Calculated properties

We ran DD-r2SCAN on Ni on La's site in hexagonal La2O3 (P-3m1) (net spin 1 μB at charge -2 and 0 μB at charge -3) (remark: it has rearranged away from the named sites; a lower electronic state was found; the host also self-traps holes; such values missed their lab check) and found that its vertical transition energy for radiative hole capture, initial charge state -3 is 3.95 eV.

When a substitutional nitrogen impurity at the carbon site next to a nitrogen interstitial defect (N$_{C}$–N$_{i}$) in 4H-carborundum (at a cubic (k) C lattice site, total spin moment 0 μB in the +2 charge state and 1 μB in the +1 charge state) is calculated with HISS (remark: the pair isn't bound at some charges; such values missed their lab check), the vertical transition energy for radiative electron capture, initial charge state +2 is 2.50 eV, the vertical photoionization energy for electron emission from charge state +1 is 3.61 eV, the vertical transition energy for radiative hole capture, initial charge state +1 is 0.07 eV and the E$_{abs}$ for hole photoemission to the valence band from q = +2 (vertical) is 1.18 eV.

We ran DD-r2SCAN on a substitutional aluminum impurity at the silicon site next to a fluorine interstitial defect (Al$_{Si}$–F$_{i}$) in alpha-quartz silicon(IV) oxide (#154) (net magnetization 1 μB (q = +1), 0 μB (q = 0)) (remark: the same atoms are lower as another defect; such values missed their lab check) and found that its vertical transition energy for radiative electron capture, initial charge state +1 is 7.06 eV, its vertical photoionization energy for electron emission from charge state 0 is 10.31 eV, its vertical transition energy for radiative hole capture, initial charge state 0 is 0.27 eV and its E$_{abs}$ for hole photoemission to the valence band from q = +1 (vertical) is 3.52 eV.

We ran DD-r2SCAN on a substitutional magnesium impurity at the zirconium site (Mg$_{Zr}$) in monoclinic zirconium(IV) oxide (net magnetization 1 μB (q = +1), 0 μB (q = 0)) (remark: the same atoms are lower as another defect; such values missed their lab check) and found that its vertical transition energy for radiative electron capture, initial charge state +1 is 3.31 eV.

When a substitutional gold impurity at the gallium site (Au$_{Ga}$) in beta-gallium sesquioxide (#12) (on Ga bonded to 6 O at 2.00 Å on average, magnetization 1 μB per cell at charge +1 and 0 μB per cell at charge 0) is calculated with HISS (remark: such values missed their lab check), the vertical transition energy for radiative electron capture, initial charge state +1 is 1.61 eV and the vertical photoionization energy for electron emission from charge state 0 is 4.18 eV.

When a substitutional nitrogen impurity at the oxygen site (N$_{O}$) in ordered Hf$_{0.5}$Zr$_{0.5}$O$_{2}$ (#7) (O site, CN = 2 Hf + 1 Zr, ⟨d⟩ = 2.11 Å, M = 1 μB (q = +2) and 0 μB (q = +1), metastable geometry for q = +1) is calculated with HSE06 (remark: such energies were too low in their lab check), the vertical transition energy for radiative electron capture, initial charge state +2 is 2.23 eV and the vertical photoionization energy for electron emission from charge state +1 is 4.71 eV.

When interstitial indium (In$_{i}$) in zinc-blende indium monophosphide (#216) (net magnetization 1 μB (q = +2), 0 μB (q = +1)) is calculated with HSE06 (remark: such energies were too low in their lab check), the vertical transition energy for radiative electron capture, initial charge state +2 is 0.33 eV, the vertical photoionization energy for electron emission from charge state +1 is 0.71 eV, the vertical transition energy for radiative hole capture, initial charge state +1 is 0.64 eV and the E$_{abs}$ for hole photoemission to the valence band from q = +2 (vertical) is 1.02 eV.

We ran DD-r2SCAN on a hydrogen interstitial defect (H$_{i}$) in zinc-blende gallium monophosphide (#216) (total magnetization (μB): 1 for q = 0, 0 for q = -1, metastable minimum for q = -1) (remark: one charge is never the lowest (negative U); such values missed their lab check) and found that its vertical transition energy for radiative electron capture, initial charge state 0 is 0.43 eV, its vertical photoionization energy for electron emission from charge state -1 is 0.95 eV, its vertical transition energy for radiative hole capture, initial charge state -1 is 1.41 eV and its E$_{abs}$ for hole photoemission to the valence band from q = 0 (vertical) is 1.92 eV.

When a substitutional potassium impurity at the aluminum site (K$_{Al}$) in w-aluminium nitride (net magnetization 0 μB (q = 0), 1 μB (q = -1)) is calculated with HSE06 (remark: the spin is unsure; may be a broken-symmetry spin state; such energies were too low in their lab check), the vertical transition energy for radiative electron capture, initial charge state 0 is 3.17 eV, the vertical photoionization energy for electron emission from charge state -1 is 4.71 eV, the vertical transition energy for radiative hole capture, initial charge state -1 is 0.88 eV and the E$_{abs}$ for hole photoemission to the valence band from q = 0 (vertical) is 2.43 eV.

When a boron antisite on the nitrogen site (B$_{N}$) in zinc-blende boron nitride (net magnetization 1 μB (q = -1), 0 μB (q = -2)) is calculated with HISS (remark: such values missed their lab check), the vertical transition energy for radiative electron capture, initial charge state -1 is 1.46 eV, the vertical photoionization energy for electron emission from charge state -2 is 3.13 eV, the vertical transition energy for radiative hole capture, initial charge state -2 is 3.52 eV and the E$_{abs}$ for hole photoemission to the valence band from q = -1 (vertical) is 5.19 eV.

When a substitutional bismuth impurity at the yttrium site (Bi$_{Y}$) in bixbyite yttrium sesquioxide (yttrium site having 6 oxygen neighbours, mean distance 2.28 Å, excess of spin-up over spin-down worth 1 μB at charge -1 and 0 μB at charge -2, charge -2 relaxed to a metastable form) is calculated with r²SCAN (remark: one charge is never the lowest (negative U); the host also self-traps holes; such energies were too low in their lab check), the vertical transition energy for radiative hole capture, initial charge state -2 is 2.74 eV.

When Rh on C's site in C (Fd-3m) (net spin 1 μB at charge 0 and 0 μB at charge -1) is calculated with HSE06 (remark: the spin is unsure; such energies were too low in their lab check), the vertical transition energy for radiative electron capture, initial charge state 0 is 0.84 eV, the vertical photoionization energy for electron emission from charge state -1 is 1.43 eV, the vertical transition energy for radiative hole capture, initial charge state -1 is 3.86 eV and the E$_{abs}$ for hole photoemission to the valence band from q = 0 (vertical) is 4.46 eV.

We ran DD-r2SCAN on In on Ga's site next to a vacancy of Ga in wurtzite GaN (P63mc) (net spin 2 μB at charge +1 and 3 μB at charge 0) (remark: the same atoms are lower as another defect; may be a broken-symmetry spin state; the spin is unsure; such values missed their lab check) and found that its vertical transition energy for radiative electron capture, initial charge state +1 is 2.28 eV, its vertical photoionization energy for electron emission from charge state 0 is 3.26 eV, its vertical transition energy for radiative hole capture, initial charge state 0 is 0.43 eV and its E$_{abs}$ for hole photoemission to the valence band from q = +1 (vertical) is 1.41 eV.

When a substitutional fluorine impurity at the oxygen site next to an indium monovacancy (F$_{O}$–V$_{In}$) in c-diindium trioxide (on In bonded to 6 O at 2.19 Å on average, magnetization 1 μB per cell at charge +1 and 0 μB per cell at charge 0) is calculated with r²SCAN (remark: one charge is never the lowest (negative U); a lower electronic state was found; the host also self-traps holes; such energies were too low in their lab check), the vertical transition energy for radiative hole capture, initial charge state 0 is 0.07 eV.

We ran HISS on a substitutional boron dopant next to a chromium interstitial defect (B$_{Si}$–Cr$_{i}$) in diamond cubic elemental silicon (#227) (net magnetization 4 μB (q = +1), 5 μB (q = 0)) (remark: such values missed their lab check) and found that its vertical transition energy for radiative electron capture, initial charge state +1 is 1.16 eV, its vertical photoionization energy for electron emission from charge state 0 is 1.23 eV, its vertical transition energy for radiative hole capture, initial charge state 0 is 0.19 eV and its E$_{abs}$ for hole photoemission to the valence band from q = +1 (vertical) is 0.26 eV.

We ran HSE06 on a substitutional rhenium impurity at the aluminum site (Re$_{Al}$) in α-aluminum(III) oxide (net magnetization 3 μB (q = +1), 2 μB (q = 0)) (remark: such energies were too low in their lab check) and found that its vertical transition energy for radiative electron capture, initial charge state +1 is 2.30 eV, its vertical photoionization energy for electron emission from charge state 0 is 4.45 eV, its vertical transition energy for radiative hole capture, initial charge state 0 is 3.66 eV and its E$_{abs}$ for hole photoemission to the valence band from q = +1 (vertical) is 5.81 eV.

When a substitutional ruthenium impurity at the titanium site (Ru$_{Ti}$) in rutile titanium(IV) oxide (total magnetization (μB): 3 for q = +1, 2 for q = 0, metastable minimum for q = +1) is calculated with HISS (remark: depends on the cell's size; the host also self-traps holes; such values missed their lab check), the vertical transition energy for radiative hole capture, initial charge state 0 is 0.93 eV and the E$_{abs}$ for hole photoemission to the valence band from q = +1 (vertical) is 2.74 eV.

When Mg on Si's site next to interstitial H in beta-Si3N4 (P63/m) (net spin 1 μB at charge 0 and 0 μB at charge -1, in a metastable form at charge 0) is calculated with HISS (remark: such values missed their lab check), the vertical transition energy for radiative electron capture, initial charge state 0 is 4.66 eV and the E$_{abs}$ for hole photoemission to the valence band from q = 0 (vertical) is 1.96 eV.

We ran HISS on a substitutional oxygen impurity at the arsenic site next to a hydrogen interstitial defect (O$_{As}$–H$_{i}$) in zinc-blende gallium monoarsenide (#216) (net magnetization 0 μB (q = +2), 1 μB (q = +1)) (remark: one charge is never the lowest (negative U); such values missed their lab check) and found that its vertical transition energy for radiative electron capture, initial charge state +2 is 0.41 eV, its vertical photoionization energy for electron emission from charge state +1 is 1.59 eV, its vertical transition energy for radiative hole capture, initial charge state +1 is 0.13 eV and its E$_{abs}$ for hole photoemission to the valence band from q = +2 (vertical) is 1.31 eV.

We ran DD-r2SCAN on a substitutional strontium impurity at the hafnium site next to an oxygen monovacancy (Sr$_{Hf}$–V$_{O}$) in monoclinic hafnium(IV) oxide (#14) (on O bonded to 3 Hf at 2.08 Å on average, magnetization 1 μB per cell at charge +1 and 0 μB per cell at charge 0) (remark: one charge is never the lowest (negative U); such values missed their lab check) and found that its vertical transition energy for radiative electron capture, initial charge state +1 is 4.23 eV.

We ran r²SCAN on O on F's site in CaF2 (Fm-3m) (net spin 1 μB at charge 0 and 0 μB at charge -1) (remark: such energies were too low in their lab check) and found that its vertical transition energy for radiative electron capture, initial charge state 0 is 2.99 eV, its vertical photoionization energy for electron emission from charge state -1 is 6.80 eV, its vertical transition energy for radiative hole capture, initial charge state -1 is 1.23 eV and its E$_{abs}$ for hole photoemission to the valence band from q = 0 (vertical) is 5.04 eV.

When a substitutional germanium impurity at the zinc site (Ge$_{Zn}$) in zinc-blende ZnS (#216) (net magnetization 0 μB (q = +2), 1 μB (q = +1)) is calculated with r²SCAN (remark: such energies were too low in their lab check), the vertical transition energy for radiative electron capture, initial charge state +2 is 0.85 eV, the vertical photoionization energy for electron emission from charge state +1 is 2.38 eV, the vertical transition energy for radiative hole capture, initial charge state +1 is 0.33 eV and the E$_{abs}$ for hole photoemission to the valence band from q = +2 (vertical) is 1.86 eV.

We ran HSE06 on Al on Zn's site next to a vacancy of In in InGaZnO4 (P2/m) (with its cations ordered, on the In site with 6 O neighbours at a mean 2.19 Å, net spin 2 μB at charge 0 and 1 μB at charge -1) (remark: one charge is never the lowest (negative U); the same atoms are lower as another defect; the spin is unsure; such energies were too low in their lab check) and found that its vertical transition energy for radiative electron capture, initial charge state 0 is 0.93 eV and its E$_{abs}$ for hole photoemission to the valence band from q = 0 (vertical) is 2.09 eV.